Relaxed structures from a DFT study of W on Si's site at the C core of the basal 90° Shockley partial in SiC (P63mc)

They can include metastable forms and reference structures, such as a clean host or a free molecule. Learned potentials proposed many of the starting structures, and made any amorphous part.

The defect in the dipole's cell (C448Si447W), relaxed in r2SCAN:
896
Lattice="19.5304 -20.1947 -1.4829 17.7455 20.1947 1.5496 0 0 12.3107" pbc="T T T"
C 6.985 -2.961 -0.053
Si 5.291 -2.246 -0.061
C 19.093 -17.971 -0.023
Si 20.889 -17.344 -0.017
C 20.977 -15.45 0.001
C 15.686 -15.425 -0.011
Si 17.459 -14.803 -0.003
Si 22.768 -14.823 0.01
C 17.499 -12.91 0.016
C 22.812 -12.919 0.03
Si 15.737 -12.278 0.015
Si 21.04 -12.286 0.026
C 10.429 -10.409 0.021
C 15.739 -10.4 0.031
C 21.053 -10.391 0.041
Si 13.968 -9.783 0.032
Si 19.275 -9.762 0.04
C 8.651 -7.94 0.008
C 13.951 -7.907 0.049
Si 10.425 -7.35 0.037
C 31.812 -5.32 0.029
Si 6.926 -4.834 -0.019
Si 28.182 -4.577 0.036
C 33.732 -2.814 -0.002
C 28.173 -2.602 0.001
Si 31.965 -2.152 -0.02
Si 26.384 -12.311 0.051
C 26.398 -10.394 0.054
Si 24.62 -9.746 0.051
C 19.257 -7.867 0.056
C 24.619 -7.83 0.064
C 29.973 -7.828 0.052
Si 15.708 -7.265 0.056
Si 21.029 -7.232 0.063
Si 26.402 -7.178 0.066
C 10.419 -5.494 0.061
C 15.662 -5.386 0.079
C 20.978 -5.341 0.082
C 26.388 -5.257 0.079
Si 12.151 -4.807 0.073
Si 17.409 -4.731 0.083
Si 22.746 -4.693 0.091
C 12.091 -2.92 0.108
C 17.303 -2.841 0.105
C 22.633 -2.8 0.12
Si 15.511 -2.218 0.109
Si 20.807 -2.187 0.111
Si 26.231 -2.075 0.129
C 15.284 -0.339 0.141
C 20.59 -0.304 0.129
Si 13.409 0.248 0.122
Si 18.783 0.32 0.115
Si 10.335 -2.352 0.213
Si 24.054 0.371 0.19
C 25.847 -0.219 0.297
C 9.758 -0.551 0.483
C 8.22 -0.554 1.172
C 29.62 -0.195 1.303
Si 4.675 0.304 1.438
Si 31.408 0.385 1.427
Si 18.237 -17.333 1.517
C 18.323 -15.442 1.534
Si 14.831 -14.778 1.531
Si 20.105 -14.811 1.542
Si 7.768 -7.341 1.542
C 7.78 -5.482 1.528
C 4.413 -2.878 1.48
C 30.998 -2.761 1.532
Si 7.863 -2.384 1.479
Si 2.689 -2.213 1.476
Si 34.663 -2.188 1.532
Si 29.21 -2.052 1.501
C 2.875 -0.316 1.455
C 34.87 -0.293 1.496
Si 36.67 0.332 1.514
C 4.899 2.194 1.47
C 31.583 2.274 1.501
Si 6.735 2.796 1.487
Si 33.356 2.881 1.516
Si 28.165 3.022 1.525
C 6.8 4.695 1.517
C 28.177 4.871 1.541
Si 29.947 5.452 1.54
C 12.204 9.772 1.548
Si 10.429 10.435 1.543
Si 15.773 10.401 1.549
C 15.798 12.305 1.531
C 21.1 12.287 1.539
Si 17.582 12.929 1.531
Si 22.87 12.894 1.542
Si 12.241 12.971 1.529
C 17.641 14.822 1.512
C 22.905 14.772 1.523
Si 14.097 15.482 1.507
Si 19.43 15.452 1.511
C 19.546 17.35 1.484
Si 17.801 17.994 1.481
C 23.644 -15.463 1.551
C 14.856 -12.895 1.551
C 20.149 -12.913 1.561
C 25.482 -12.937 1.586
Si 13.091 -12.273 1.551
Si 18.382 -12.284 1.559
Si 23.708 -12.29 1.575
C 13.089 -10.407 1.566
C 18.391 -10.397 1.575
C 23.725 -10.387 1.586
Si 11.316 -9.804 1.563
Si 16.618 -9.769 1.574
Si 21.944 -9.754 1.584
Si 27.292 -9.746 1.596
C 11.307 -7.941 1.571
C 16.598 -7.881 1.591
C 21.933 -7.851 1.599
C 27.298 -7.819 1.601
Si 13.062 -7.297 1.585
Si 18.361 -7.246 1.597
Si 23.711 -7.209 1.605
Si 29.081 -7.172 1.59
C 13.028 -5.423 1.606
C 18.309 -5.36 1.617
C 23.673 -5.311 1.624
C 29.095 -5.237 1.577
Si 9.545 -4.903 1.605
Si 14.766 -4.753 1.615
Si 20.066 -4.715 1.624
Si 30.925 -4.662 1.565
Si 25.452 -4.645 1.628
C 14.666 -2.863 1.641
C 19.952 -2.823 1.647
Si 18.147 -2.202 1.642
C 10.491 2.1 1.635
C 15.938 2.197 1.628
C 21.253 2.231 1.637
C 26.43 2.393 1.636
Si 12.296 2.761 1.621
Si 17.7 2.834 1.624
Si 22.989 2.879 1.64
C 12.229 4.665 1.593
C 17.613 4.724 1.602
C 22.922 4.764 1.607
Si 8.612 5.294 1.567
Si 14.014 5.322 1.592
Si 19.377 5.364 1.601
Si 24.663 5.435 1.594
C 8.63 7.223 1.556
C 13.988 7.232 1.574
C 19.338 7.258 1.58
C 24.643 7.307 1.576
C 29.953 7.322 1.559
Si 12.2 7.855 1.564
Si 17.555 7.875 1.574
Si 22.868 7.898 1.578
Si 28.18 7.925 1.561
C 17.549 9.768 1.556
C 22.857 9.772 1.563
Si 21.088 10.399 1.557
Si 26.398 10.388 1.567
C 9.546 -3.073 1.681
C 25.36 -2.746 1.665
Si 12.882 -2.256 1.659
Si 23.498 -2.156 1.663
C 12.56 -0.382 1.717
C 17.943 -0.317 1.657
C 23.23 -0.278 1.714
Si 16.124 0.304 1.655
Si 21.431 0.339 1.671
Si 10.688 0.209 1.851
Si 26.626 0.547 1.879
Si 7.463 0.215 2.796
Si 28.831 0.549 2.805
C 5.589 -0.354 2.919
C 6.992 -2.979 3.019
Si 5.314 -2.249 3.002
C 32.232 -0.264 2.981
Si 2.039 0.325 2.994
Si 34.028 0.348 3.029
C 7.665 2.114 2.996
C 2.22 2.216 3.006
C 29.006 2.396 3.043
Si 4.031 2.837 3.009
Si 30.764 2.944 3.047
C 14.974 14.837 3.049
Si 16.774 15.463 3.048
C 16.889 17.361 3.025
C 19.091 -17.97 3.056
Si 20.886 -17.342 3.062
C 15.686 -15.426 3.067
C 20.974 -15.448 3.08
Si 17.459 -14.802 3.075
Si 22.766 -14.821 3.089
C 17.498 -12.909 3.094
C 22.81 -12.917 3.108
Si 15.736 -12.278 3.093
Si 21.039 -12.285 3.104
Si 26.386 -12.31 3.129
C 10.429 -10.413 3.098
C 15.738 -10.4 3.108
C 21.053 -10.391 3.119
C 26.399 -10.394 3.132
Si 13.967 -9.781 3.107
Si 19.275 -9.762 3.117
Si 24.62 -9.746 3.129
C 8.65 -7.945 3.085
C 13.949 -7.903 3.12
C 19.258 -7.867 3.133
C 24.619 -7.83 3.142
C 29.973 -7.826 3.13
Si 10.425 -7.356 3.11
Si 15.706 -7.262 3.129
Si 21.029 -7.232 3.14
Si 26.402 -7.177 3.144
C 10.421 -5.508 3.13
C 15.657 -5.38 3.149
C 31.812 -5.319 3.107
Si 6.928 -4.848 3.057
Si 12.149 -4.817 3.148
Si 28.182 -4.576 3.114
C 33.732 -2.814 3.077
C 28.173 -2.602 3.079
Si 31.965 -2.152 3.058
C 34.199 2.238 3.054
Si 9.535 2.698 3.138
C 9.519 4.63 3.118
C 14.934 4.707 3.137
C 20.277 4.74 3.145
C 25.545 4.836 3.134
C 30.81 4.817 3.074
Si 5.917 5.345 3.053
Si 11.316 5.293 3.124
Si 16.708 5.35 3.136
Si 22.031 5.384 3.142
Si 27.3 5.469 3.09
C 11.307 7.217 3.106
C 16.67 7.249 3.117
C 21.996 7.271 3.12
C 27.295 7.331 3.098
Si 9.528 7.865 3.095
Si 14.882 7.867 3.109
Si 20.218 7.884 3.116
Si 25.52 7.917 3.112
C 9.536 9.788 3.084
C 14.881 9.768 3.091
C 20.207 9.768 3.099
C 25.512 9.779 3.106
Si 13.103 10.411 3.085
Si 18.436 10.401 3.092
Si 23.738 10.391 3.1
C 13.125 12.324 3.07
C 18.455 12.297 3.073
C 23.741 12.266 3.084
Si 14.918 12.94 3.067
Si 20.23 12.918 3.074
C 20.282 14.806 3.055
Si 22.06 15.423 3.057
C 20.98 -5.341 3.159
C 26.388 -5.256 3.157
Si 17.406 -4.73 3.156
Si 22.748 -4.693 3.168
C 12.092 -2.934 3.188
C 17.295 -2.838 3.176
C 22.635 -2.799 3.197
Si 10.328 -2.392 3.221
Si 15.5 -2.219 3.177
Si 20.811 -2.187 3.186
Si 26.231 -2.075 3.207
C 15.268 -0.336 3.198
C 20.596 -0.303 3.205
Si 13.433 0.276 3.222
Si 18.793 0.323 3.187
C 13.245 2.168 3.171
C 18.612 2.215 3.167
C 23.869 2.262 3.186
Si 15.022 2.814 3.161
Si 20.361 2.853 3.17
Si 25.57 2.973 3.173
Si 24.054 0.371 3.267
C 25.847 -0.219 3.375
C 9.898 -0.562 3.516
C 8.306 -0.549 4.213
C 29.619 -0.195 4.38
C 4.425 -2.872 4.549
Si 7.89 -2.381 4.526
Si 2.701 -2.211 4.548
C 2.917 -0.316 4.517
Si 4.747 0.299 4.483
Si 31.407 0.385 4.505
C 4.925 2.19 4.534
Si 6.768 2.775 4.542
C 17.983 19.891 4.542
Si 18.235 -17.332 4.595
C 23.648 -15.466 4.623
C 18.322 -15.441 4.612
Si 14.831 -14.778 4.609
Si 20.104 -14.81 4.62
C 14.856 -12.896 4.628
C 20.149 -12.912 4.639
Si 13.092 -12.274 4.628
Si 18.382 -12.284 4.637
C 13.09 -10.409 4.641
Si 11.317 -9.809 4.639
C 11.31 -7.949 4.646
Si 7.768 -7.346 4.619
C 7.782 -5.488 4.606
Si 30.924 -4.662 4.643
C 30.998 -2.761 4.61
Si 34.662 -2.187 4.611
Si 29.209 -2.052 4.578
C 34.868 -0.293 4.576
Si 36.667 0.333 4.595
C 31.582 2.274 4.578
Si 33.355 2.881 4.594
Si 28.165 3.022 4.603
C 6.811 4.683 4.585
C 28.177 4.871 4.618
Si 8.622 5.289 4.641
Si 29.947 5.451 4.617
C 8.633 7.221 4.633
C 29.953 7.32 4.636
Si 12.203 7.86 4.643
Si 28.18 7.923 4.639
C 12.205 9.775 4.627
C 17.549 9.769 4.634
C 22.857 9.771 4.641
Si 10.429 10.437 4.621
Si 15.774 10.403 4.628
Si 21.087 10.397 4.635
Si 26.398 10.385 4.644
C 15.798 12.306 4.61
C 21.098 12.284 4.616
Si 17.581 12.928 4.609
Si 22.869 12.889 4.619
Si 12.242 12.971 4.607
C 17.639 14.822 4.591
C 22.904 14.765 4.601
Si 14.097 15.482 4.585
Si 19.427 15.451 4.59
C 19.539 17.347 4.568
Si 17.797 17.994 4.563
C 25.484 -12.941 4.66
Si 23.709 -12.292 4.651
C 18.391 -10.396 4.652
C 23.726 -10.387 4.664
Si 16.617 -9.768 4.65
Si 21.944 -9.754 4.662
Si 27.292 -9.746 4.674
C 16.597 -7.88 4.665
C 21.933 -7.851 4.677
C 27.298 -7.818 4.679
Si 13.064 -7.302 4.66
Si 18.361 -7.246 4.673
Si 23.712 -7.209 4.683
Si 29.081 -7.172 4.668
C 13.033 -5.429 4.68
C 18.31 -5.36 4.69
C 23.673 -5.311 4.701
C 29.094 -5.237 4.655
Si 9.548 -4.917 4.664
Si 14.769 -4.756 4.69
Si 20.067 -4.715 4.7
Si 25.452 -4.645 4.706
C 9.559 -3.087 4.707
C 14.675 -2.865 4.714
C 19.955 -2.823 4.72
C 25.36 -2.746 4.743
Si 12.895 -2.259 4.724
Si 18.151 -2.202 4.712
Si 23.498 -2.156 4.741
C 17.95 -0.318 4.72
Si 16.141 0.308 4.718
Si 21.432 0.339 4.749
C 10.514 2.092 4.714
C 15.948 2.201 4.703
C 21.253 2.231 4.715
C 26.429 2.392 4.714
Si 12.313 2.771 4.703
Si 17.708 2.837 4.702
Si 22.989 2.879 4.718
C 12.237 4.672 4.67
C 17.617 4.726 4.68
C 22.922 4.764 4.685
Si 14.022 5.329 4.671
Si 19.38 5.365 4.679
Si 24.663 5.435 4.672
C 13.991 7.237 4.652
C 19.34 7.259 4.659
C 24.643 7.306 4.654
Si 17.557 7.877 4.653
Si 22.868 7.897 4.656
C 12.606 -0.376 4.796
C 23.23 -0.278 4.792
Si 10.73 0.198 4.935
Si 26.625 0.547 4.958
Si 7.51 0.219 5.875
Si 28.831 0.549 5.884
C 5.624 -0.352 5.991
C 19.094 -17.97 6.131
Si 20.89 -17.343 6.135
C 15.685 -15.425 6.145
Si 6.934 -4.84 6.128
C 7.008 -2.962 6.081
Si 5.326 -2.242 6.07
Si 31.964 -2.151 6.136
C 32.231 -0.264 6.059
Si 2.061 0.324 6.059
Si 34.026 0.348 6.107
C 7.684 2.114 6.067
C 2.228 2.215 6.077
C 34.198 2.238 6.133
C 29.006 2.396 6.121
Si 4.042 2.832 6.076
Si 30.764 2.944 6.125
Si 5.922 5.339 6.122
C 13.126 12.325 6.149
Si 14.918 12.94 6.146
C 14.973 14.837 6.128
C 20.286 14.808 6.133
Si 22.064 15.426 6.131
Si 16.774 15.462 6.127
C 16.887 17.36 6.106
C 20.977 -15.45 6.155
Si 17.459 -14.802 6.153
Si 22.769 -14.824 6.164
C 17.498 -12.91 6.172
C 22.812 -12.919 6.185
Si 15.737 -12.279 6.17
Si 21.04 -12.286 6.181
Si 26.386 -12.311 6.204
C 10.43 -10.41 6.178
C 15.739 -10.401 6.186
C 21.054 -10.391 6.197
C 26.399 -10.395 6.209
Si 13.968 -9.785 6.183
Si 19.275 -9.762 6.195
Si 24.62 -9.746 6.207
C 8.65 -7.946 6.164
C 13.951 -7.909 6.195
C 19.257 -7.867 6.21
C 24.619 -7.83 6.219
C 29.973 -7.827 6.208
Si 10.428 -7.367 6.181
Si 15.708 -7.266 6.205
Si 21.029 -7.232 6.218
Si 26.402 -7.178 6.222
C 10.428 -5.522 6.193
C 15.664 -5.384 6.221
C 20.979 -5.341 6.236
C 26.388 -5.257 6.235
C 31.812 -5.32 6.185
Si 12.157 -4.826 6.219
Si 17.412 -4.732 6.231
Si 22.747 -4.693 6.246
Si 28.182 -4.576 6.192
C 17.311 -2.841 6.247
C 33.731 -2.814 6.155
C 28.172 -2.602 6.157
Si 10.348 -2.389 6.227
Si 15.527 -2.221 6.243
C 13.263 2.171 6.246
C 18.61 2.214 6.247
Si 9.553 2.691 6.213
Si 15.033 2.818 6.241
Si 20.36 2.852 6.249
C 9.526 4.626 6.194
C 14.94 4.71 6.215
C 20.277 4.739 6.224
C 25.545 4.836 6.212
C 30.81 4.817 6.152
Si 11.321 5.293 6.203
Si 16.712 5.352 6.215
Si 22.03 5.384 6.22
Si 27.3 5.469 6.168
C 11.308 7.217 6.184
C 16.672 7.251 6.195
C 21.996 7.27 6.199
C 27.295 7.331 6.177
Si 9.529 7.866 6.171
Si 14.883 7.868 6.189
Si 20.218 7.884 6.196
Si 25.52 7.916 6.19
C 9.537 9.788 6.161
C 14.881 9.768 6.17
C 20.207 9.768 6.178
C 25.512 9.778 6.184
Si 13.103 10.412 6.164
Si 18.436 10.401 6.171
Si 23.737 10.389 6.178
C 18.456 12.298 6.152
C 23.74 12.264 6.162
Si 20.232 12.918 6.151
C 12.108 -2.942 6.255
C 22.634 -2.8 6.274
Si 20.809 -2.188 6.263
Si 26.231 -2.075 6.285
C 15.32 -0.338 6.256
C 20.594 -0.304 6.281
Si 13.515 0.281 6.277
Si 18.791 0.321 6.263
Si 24.053 0.371 6.346
C 23.868 2.262 6.264
Si 25.57 2.973 6.251
C 25.846 -0.219 6.454
C 9.95 -0.565 6.574
C 8.348 -0.528 7.319
C 29.618 -0.195 7.459
C 4.441 -2.868 7.624
Si 7.894 -2.345 7.589
Si 2.71 -2.21 7.624
C 2.923 -0.315 7.588
Si 4.754 0.3 7.551
Si 31.406 0.385 7.583
C 4.925 2.189 7.604
Si 6.764 2.775 7.609
C 19.549 17.349 7.643
Si 17.803 17.995 7.639
C 17.996 19.891 7.613
Si 18.237 -17.333 7.671
C 23.649 -15.469 7.699
C 18.324 -15.442 7.69
Si 14.83 -14.777 7.687
Si 20.105 -14.812 7.697
C 14.856 -12.894 7.706
C 20.15 -12.913 7.716
C 25.484 -12.942 7.736
Si 13.091 -12.271 7.706
Si 18.383 -12.284 7.714
Si 23.71 -12.293 7.728
C 13.089 -10.404 7.72
C 18.391 -10.397 7.73
C 23.726 -10.388 7.741
Si 11.315 -9.803 7.721
Si 16.618 -9.769 7.728
Si 21.944 -9.755 7.739
C 11.306 -7.936 7.731
C 16.596 -7.881 7.743
Si 7.762 -7.348 7.697
Si 13.07 -7.312 7.734
Si 29.081 -7.173 7.745
C 7.773 -5.49 7.684
C 13.046 -5.445 7.747
C 29.094 -5.237 7.733
Si 9.537 -4.954 7.709
Si 30.924 -4.662 7.721
C 9.532 -3.138 7.659
C 30.997 -2.761 7.688
Si 34.664 -2.187 7.687
Si 29.209 -2.051 7.656
C 34.871 -0.293 7.651
Si 36.672 0.333 7.666
C 31.582 2.275 7.657
Si 33.354 2.881 7.673
Si 28.165 3.022 7.681
C 6.811 4.683 7.656
C 12.239 4.667 7.747
C 28.177 4.871 7.696
Si 8.619 5.293 7.71
Si 14.021 5.325 7.75
Si 29.947 5.452 7.695
C 8.632 7.222 7.707
C 13.991 7.233 7.729
C 19.339 7.258 7.738
C 24.643 7.306 7.733
C 29.953 7.321 7.714
Si 12.202 7.857 7.722
Si 17.556 7.876 7.733
Si 22.868 7.897 7.735
Si 28.18 7.924 7.718
C 12.205 9.773 7.705
C 17.549 9.768 7.714
C 22.857 9.77 7.72
Si 10.43 10.435 7.699
Si 15.774 10.402 7.707
Si 21.088 10.399 7.713
Si 26.398 10.384 7.722
C 15.799 12.305 7.688
C 21.1 12.287 7.694
Si 17.582 12.929 7.687
Si 22.871 12.892 7.695
Si 12.241 12.971 7.685
C 17.642 14.822 7.669
C 22.91 14.771 7.676
Si 14.097 15.482 7.663
Si 19.432 15.452 7.667
Si 27.292 -9.748 7.751
C 21.933 -7.852 7.755
C 27.298 -7.819 7.757
Si 18.361 -7.247 7.751
Si 23.711 -7.21 7.761
C 18.309 -5.361 7.769
C 23.672 -5.311 7.779
Si 14.783 -4.764 7.763
Si 20.067 -4.716 7.778
Si 25.451 -4.645 7.784
C 14.711 -2.875 7.777
C 19.955 -2.824 7.799
C 25.359 -2.746 7.821
Si 12.954 -2.254 7.769
Si 18.151 -2.205 7.793
Si 23.496 -2.156 7.819
C 12.73 -0.382 7.81
C 17.954 -0.321 7.801
Si 16.146 0.301 7.805
Si 21.428 0.338 7.828
C 10.531 2.073 7.792
C 15.942 2.195 7.787
C 21.252 2.23 7.794
C 26.43 2.393 7.792
Si 12.323 2.766 7.785
Si 17.703 2.833 7.784
Si 22.988 2.878 7.796
C 17.614 4.724 7.76
C 22.922 4.764 7.763
Si 19.378 5.364 7.759
Si 24.663 5.435 7.75
C 23.227 -0.278 7.87
Si 10.924 0.179 7.918
Si 26.625 0.547 8.036
Si 7.487 0.239 9.018
Si 28.831 0.549 8.962
C 5.605 -0.348 9.07
C 32.232 -0.264 9.136
Si 2.055 0.323 9.129
C 7.66 2.131 9.14
C 19.094 -17.971 9.208
Si 20.891 -17.345 9.212
C 20.978 -15.451 9.233
C 15.686 -15.425 9.223
Si 17.459 -14.803 9.231
Si 22.77 -14.825 9.241
C 17.498 -12.91 9.25
Si 15.737 -12.278 9.248
C 8.652 -7.936 9.242
Si 6.949 -4.816 9.215
C 7.049 -2.92 9.178
C 33.732 -2.814 9.231
C 28.172 -2.602 9.234
Si 5.334 -2.235 9.151
Si 31.965 -2.152 9.213
Si 34.029 0.348 9.183
C 2.229 2.214 9.152
C 34.199 2.238 9.209
C 29.006 2.396 9.198
Si 4.042 2.83 9.15
Si 30.764 2.944 9.203
C 30.81 4.818 9.229
Si 5.922 5.337 9.198
Si 27.3 5.469 9.246
Si 9.529 7.861 9.248
C 9.536 9.786 9.238
C 14.879 9.764 9.249
Si 13.103 10.41 9.242
Si 18.437 10.402 9.249
C 13.126 12.324 9.226
C 18.458 12.299 9.229
C 23.738 12.264 9.24
Si 14.918 12.94 9.224
Si 20.234 12.921 9.229
C 14.974 14.837 9.205
C 20.291 14.811 9.21
Si 22.072 15.431 9.208
Si 16.775 15.463 9.203
C 16.889 17.361 9.18
C 22.812 -12.92 9.262
Si 21.04 -12.286 9.259
Si 26.385 -12.313 9.282
C 10.429 -10.409 9.256
C 15.739 -10.4 9.264
C 21.054 -10.392 9.274
C 26.399 -10.396 9.287
Si 13.968 -9.782 9.264
Si 19.275 -9.762 9.273
Si 24.62 -9.747 9.284
C 13.949 -7.905 9.279
C 19.256 -7.867 9.289
C 24.619 -7.831 9.297
C 29.973 -7.828 9.285
Si 10.424 -7.341 9.27
Si 15.708 -7.266 9.285
Si 21.028 -7.232 9.296
Si 26.402 -7.178 9.299
C 10.421 -5.458 9.29
C 15.663 -5.387 9.304
C 20.978 -5.341 9.315
C 26.388 -5.257 9.312
C 31.812 -5.32 9.262
Si 12.205 -4.864 9.299
Si 17.411 -4.733 9.312
Si 22.746 -4.693 9.324
Si 28.182 -4.577 9.269
C 12.256 -3.003 9.325
C 17.309 -2.844 9.331
W 10.356 -2.495 9.345
Si 15.52 -2.228 9.337
Si 20.807 -2.188 9.343
C 15.32 -0.348 9.34
Si 18.784 0.318 9.348
C 13.237 2.139 9.332
C 18.608 2.211 9.327
C 23.868 2.262 9.341
Si 9.514 2.703 9.269
Si 15.01 2.799 9.326
Si 20.358 2.85 9.327
Si 25.57 2.973 9.328
C 9.514 4.631 9.258
C 14.929 4.695 9.294
C 20.276 4.737 9.302
C 25.545 4.836 9.29
Si 11.312 5.28 9.28
Si 16.703 5.344 9.295
Si 22.03 5.383 9.298
C 11.307 7.209 9.261
C 16.667 7.245 9.273
C 21.996 7.27 9.277
C 27.295 7.331 9.255
Si 14.879 7.86 9.268
Si 20.218 7.884 9.274
Si 25.52 7.917 9.268
C 20.208 9.77 9.256
C 25.512 9.781 9.263
Si 23.736 10.39 9.256
C 22.633 -2.8 9.353
Si 26.23 -2.075 9.363
C 20.591 -0.305 9.362
Si 13.485 0.239 9.402
Si 24.052 0.371 9.423
C 10.458 -0.663 9.473
C 25.845 -0.219 9.531
C 29.62 -0.195 10.536
C 8.071 -0.387 10.636
Si 4.715 0.298 10.635
Si 18.238 -17.334 10.749
C 4.433 -2.866 10.699
Si 7.848 -2.264 10.747
Si 2.701 -2.211 10.698
Si 29.209 -2.052 10.734
C 2.9 -0.316 10.663
C 34.871 -0.293 10.728
Si 36.672 0.332 10.743
Si 31.408 0.385 10.66
C 4.916 2.187 10.687
C 31.583 2.275 10.734
Si 6.752 2.779 10.7
Si 33.356 2.881 10.75
C 6.806 4.684 10.739
C 17.643 14.823 10.745
Si 14.097 15.482 10.74
Si 19.432 15.453 10.743
C 19.548 17.35 10.715
Si 17.803 17.995 10.713
C 17.993 19.891 10.686
C 23.647 -15.467 10.779
C 18.324 -15.442 10.767
Si 14.831 -14.777 10.764
Si 20.106 -14.812 10.774
C 14.856 -12.894 10.784
C 20.15 -12.914 10.794
C 25.484 -12.94 10.816
Si 13.091 -12.271 10.784
Si 18.383 -12.285 10.792
Si 23.709 -12.292 10.806
C 13.088 -10.403 10.799
C 18.391 -10.397 10.808
C 23.725 -10.388 10.819
Si 11.314 -9.801 10.796
Si 16.618 -9.769 10.807
Si 21.944 -9.754 10.817
Si 27.292 -9.748 10.829
C 11.306 -7.934 10.806
C 16.596 -7.881 10.824
C 21.933 -7.851 10.832
C 27.298 -7.82 10.834
Si 7.768 -7.339 10.777
Si 13.068 -7.307 10.825
Si 18.36 -7.246 10.83
Si 23.711 -7.21 10.838
Si 29.081 -7.173 10.823
C 7.78 -5.474 10.765
C 18.308 -5.36 10.85
C 29.094 -5.238 10.81
Si 30.924 -4.662 10.798
C 30.998 -2.761 10.765
Si 34.664 -2.187 10.764
Si 28.165 3.023 10.758
C 12.202 4.615 10.825
C 17.612 4.72 10.837
C 22.922 4.764 10.841
C 28.177 4.872 10.774
Si 8.616 5.288 10.789
Si 13.997 5.296 10.827
Si 19.376 5.362 10.835
Si 24.663 5.435 10.828
Si 29.947 5.452 10.773
C 8.631 7.219 10.786
C 13.98 7.217 10.807
C 19.337 7.257 10.814
C 24.643 7.306 10.811
C 29.953 7.323 10.792
Si 12.198 7.853 10.798
Si 17.554 7.874 10.809
Si 22.868 7.898 10.812
Si 28.18 7.925 10.795
C 12.204 9.77 10.782
C 17.549 9.767 10.79
C 22.857 9.772 10.798
Si 10.429 10.434 10.777
Si 15.774 10.401 10.784
Si 21.089 10.401 10.791
Si 26.399 10.389 10.8
C 15.799 12.305 10.765
C 21.104 12.292 10.772
Si 17.583 12.929 10.764
Si 22.876 12.901 10.774
Si 12.241 12.971 10.762
C 22.921 14.785 10.755
C 13.042 -5.439 10.853
C 23.672 -5.311 10.857
Si 9.533 -4.912 10.857
Si 14.783 -4.764 10.852
Si 20.066 -4.716 10.857
Si 25.451 -4.645 10.862
C 14.707 -2.891 10.88
C 19.952 -2.824 10.879
C 25.359 -2.746 10.899
Si 12.949 -2.231 10.908
Si 18.146 -2.205 10.876
Si 23.496 -2.156 10.897
C 12.731 -0.435 10.916
C 17.942 -0.322 10.888
C 23.228 -0.278 10.948
Si 16.122 0.294 10.895
Si 21.428 0.338 10.906
C 10.352 2.046 10.858
C 15.937 2.189 10.865
C 21.252 2.23 10.871
C 26.43 2.393 10.869
Si 12.241 2.666 10.859
Si 17.698 2.829 10.861
Si 22.988 2.878 10.874
C 9.515 -3.052 11.009
Si 9.899 0.174 11.011
Si 26.626 0.547 11.112
Si 28.832 0.549 12.039
Si 7.254 0.252 12.145
C 5.473 -0.35 12.203
C 32.233 -0.264 12.213
Si 2.048 0.322 12.215
C 2.225 2.213 12.233
Si 4.036 2.831 12.236
Si 34.029 0.348 12.261
C 7.603 2.132 12.267
C 34.2 2.238 12.287
C 29.007 2.396 12.276
Si 30.765 2.944 12.28
C 30.81 4.818 12.307
Si 5.92 5.34 12.281
Si 27.3 5.47 12.323
C 11.304 7.207 12.338
C 16.666 7.244 12.349
C 27.294 7.332 12.332
Si 9.527 7.861 12.326
Si 14.878 7.859 12.341
Si 20.218 7.884 12.35
Si 25.52 7.918 12.345
C 9.536 9.785 12.316
C 14.879 9.763 12.323
C 20.208 9.77 12.332
C 25.512 9.782 12.339
Si 13.103 10.41 12.318
Si 18.436 10.402 12.325
Si 23.738 10.393 12.333
C 13.126 12.323 12.303
C 18.458 12.299 12.306
C 23.742 12.271 12.318
Si 14.918 12.94 12.3
Si 20.233 12.921 12.307
C 14.974 14.837 12.282
C 20.289 14.811 12.287
Si 22.068 15.431 12.286
Si 16.775 15.463 12.28
C 16.89 17.361 12.257
C 13.222 2.144 12.406
C 18.609 2.212 12.403
C 23.869 2.262 12.419
Si 9.48 2.704 12.383
Si 15.002 2.797 12.393
Si 20.358 2.85 12.404
Si 25.57 2.974 12.406
C 9.502 4.63 12.353
C 14.925 4.694 12.37
C 20.276 4.738 12.378
C 25.545 4.836 12.367
Si 11.307 5.276 12.355
Si 16.701 5.343 12.368
Si 22.03 5.383 12.375
C 21.995 7.271 12.354
C 17.989 19.89 13.767
